Calculated properties

## Mo (Im-3m, cubic), pair of boron and carbon interstitials, 108-site supercell, 1.64 Å apart, sharing 3 host neighbours, B beside 6 Mo, C beside 6 Mo
DFT-r2SCAN results
remark: not checked against measurements; the interaction reaches far, so further shells and periodic images may matter
E_bind (> 0 attractive, < 0 repulsive): -0.124 eV

## one V atom on free-standing monolayer 1H-MoS2 with Re in place of one Mo
RPBE on r2SCAN+rVV10 geometries results
remark: the same calculation in r2SCAN+rVV10 missed its lab check; a lower state that displaces an atom of the sheet isn't counted
adsorption energy at the most stable site, relative to the isolated atom (positive = bound): 3.08 eV
energy relative to an adatom on the pristine sheet at its deepest site: -1.06 eV

## Cu (Fm-3m, cubic), substitutional Ni-Cl pair (both on Cu sites), 108-site supercell, 2.24 Å apart, on lattice sites 2.53 Å apart, sharing 4 host neighbours
PBEsol on rescaled r2SCAN geometries results
remark: the same calculation in r2SCAN missed its lab check on indium's pairs in Cu and Ag
E_bind (> 0 attractive, < 0 repulsive): 0.027 eV

## AlNi (Pm-3m, cubic), Ru on one Ni site paired with O displaced from the center of a second, vacant Ni site, CsCl type structure, 108-site supercell
DFT-r2SCAN results
remark: not checked against measurements; may include binding to the vacancy beside O
binding energy E_b in the most energetically favorable arrangement identified (positive values indicate attraction): 0.119 eV

## Ru (P6_3/mmc, hexagonal), pair of boron and nitrogen interstitials, 96-site supercell, 4.30 Å apart, sharing no host neighbours, B beside 6 Ru, N beside 6 Ru
PBEsol on rescaled r2SCAN geometries results
remark: not checked against measurements; may not be converged with the cell's size; may not be converged with the k-mesh
E_bind (> 0 attractive, < 0 repulsive): 0.024 eV

## isolated Mn atom on substrate-free 1H-MoSe2 single layer with two side-by-side through-thickness Se divacancies
HSE06+rVV10 on r2SCAN+rVV10 geometries results
remark: the same calculation in r2SCAN+rVV10 missed its lab check
adsorption energy at the most stable site, relative to the isolated atom (positive = bound): 3.40 eV
energy relative to an adatom on the pristine sheet at its deepest site: -2.72 eV

## single H atom on free-standing 1L h-BN with a 21.8° 5–7 tilt grain boundary and B–B bonds, the relaxed defect's two sides differ, and one is called the upper
RPBE-D3(0) on r2SCAN+rVV10 geometries results
remark: barely checked against measurements
adsorption energy at the most favorable site (isolated-atom reference, positive if exothermic): 1.45 eV
energy relative to ½ H2, at its deepest site: 0.83 eV
energy relative to an adatom on the pristine sheet, at its deepest site: -1.40 eV

## one Cl atom on free-standing monolayer h-BN with a single N vacancy, the relaxed defect's two sides differ, and one is called the upper
r2SCAN+rVV10 results
remark: barely checked against measurements
adsorption energy at the most favorable site (isolated-atom reference, positive if exothermic): 4.61 eV
energy relative to ½ Cl2, at its deepest site: -3.32 eV
energy relative to an adatom on the pristine sheet, at its deepest site: -3.98 eV

## one Y atom on suspended single-layer h-BN with a 21.8° tilt GB made of 5-7 rings, N-N bonded
rev-vdW-DF2 on r2SCAN+rVV10 geometries results
remark: the same calculation in r2SCAN+rVV10 missed its lab check
adsorption energy at the most stable site, relative to the isolated atom (positive = bound): 3.72 eV
energy relative to an adatom on the pristine sheet at its deepest site: -3.14 eV

## Rh (Fm-3m, cubic), interstitial C paired with Cu substituting for Rh, 108-site supercell, 2.01 Å apart, sharing 4 host neighbours, C beside 5 Rh
PBEsol on rescaled r2SCAN geometries results
remark: not checked against measurements
E_bind (> 0 attractive, < 0 repulsive): 0.047 eV

## single H atom on freestanding graphene with a pore formed by removing one C₆ ring and replacing the 6 edge atoms with O
RPBE-D3(0) on r2SCAN+rVV10 geometries results
remark: barely checked against measurements
adsorption energy at the most favorable site (isolated-atom reference, positive if exothermic): 1.46 eV
energy relative to ½ H2, at its deepest site: 0.82 eV
energy relative to an adatom on the pristine sheet, at its deepest site: -0.63 eV

## one Cl atom on free-standing graphene with a divacancy whose 4 rim atoms are replaced by O
RPBE-D3(0) on r2SCAN+rVV10 geometries results
remark: barely checked against measurements
adsorption energy at the most favorable site (isolated-atom reference, positive if exothermic): 1.65 eV
energy relative to ½ Cl2, at its deepest site: -0.35 eV
energy relative to an adatom on the pristine sheet, at its deepest site: -0.66 eV

## NiSi (Pnma), Ge-O pair (Ge on Si's site and O off-centre on a vacant Ni site), MnP type structure, 96-site supercell, 2.95 Å apart, on lattice sites 2.26 Å apart, sharing no host neighbours, O beside 3 Si
RPBE on rescaled r2SCAN geometries results
remark: not checked against measurements; may include binding to the vacancy beside O
E_bind (> 0 attractive, < 0 repulsive): 0.278 eV

## one Se atom on free-standing 1H-MoS2 monolayer doped with one O on an upper-face S site
rev-vdW-DF2 on r2SCAN+rVV10 geometries results
remark: barely checked against measurements
adsorption energy at the most favorable site (isolated-atom reference, positive if exothermic): 1.62 eV
energy relative to an adatom on the pristine sheet, at its deepest site: 0.02 eV

## one Ta atom on defect-free freestanding single-layer 1T-PtS2
HSE06+rVV10 on r2SCAN+rVV10 geometries results
remark: the same calculation in r2SCAN+rVV10 missed its lab check; may not be converged; at its deepest site the atom has taken the place of one Pt, which it pushed off
adsorption energy at the most stable site, relative to the isolated atom (positive = bound): 7.70 eV

## Al2Cu (I4/mcm, tetragonal), interstitial O paired with Mn substituting for Cu, θ phase structure, 96-site supercell, 3.12 Å apart, sharing 2 host neighbours, O beside 4 Al
DFT-r2SCAN results
remark: not checked against measurements; the functionals find different magnetic states
E_bind (> 0 attractive, < 0 repulsive): -0.063 eV